PBEsol predicts that PdNi₅ (P-6m2, #187) has a net moment of 0.6 μB/atom.
r²SCAN gives NbCo6Al5 (Cmmm) a net moment of 0.2 μB/atom.
r²SCAN gives the (001) surface of HfCrP (Pnma) (11.2 Å film) (remark: doubtful) a net moment of 0.2 μB/atom.
r²SCAN gives Mn₄OsGe (Cmmm, #65) a net moment of 2.3 μB/atom.
PBEsol predicts that the (110) surface of Mn2NiAl3 (P4/mmm) (7.8 Å film) has a net moment of 0.8 μB/atom.
HSE06 gives CsVAsPS7 (P1) a net moment of 0.2 μB/atom.
PBEsol predicts that Hf₂TiGa₂(100) (P4/mbm, #127) (6.9 Å film) has a net moment of 0.4 μB/atom.
AM05 gives KRbCo₄Se₄ (Cmmm, #65) a net moment of 0.3 μB/atom.
PBEsol+SOC gives a (100) slab of Fe₃Al (triiron aluminide) (I4/mmm, #139) (4.0 Å film) a net moment of 1.7 μB/atom.
r²SCAN predicts that CoPt₃Ni₃(010) (Imm2, #44) (7.2 Å film) has a net moment of 0.8 μB/atom.
mBEEF gives YbCr₂Si₂(100) (I4/mmm, #139) (7.4 Å film) (remark: doubtful; 4f moments left out) a net moment of 0.1 μB/atom.
LDA predicts that YMn₆Ge₆(10-11) (P6/mmm, #191) (7.7 Å film) has a net moment of 1.4 μB/atom.
PBEsol gives a (010) slab of Fe₂P₂O₇ (iron(II) pyrophosphate) (C2/m, #12) (12.0 Å film) a net moment of 0.7 μB/atom.
r²SCAN predicts that CoNi3Cu10 (C2) has a net moment of 0.1 μB/atom.
LDA gives Ru4Pt2CoNiAl8 (I4/mmm) a net moment of 0.0 μB/atom.
PBEsol predicts that Ni₂AuCu(110) (P4mm, #99) (7.7 Å film) has a net moment of 0.3 μB/atom.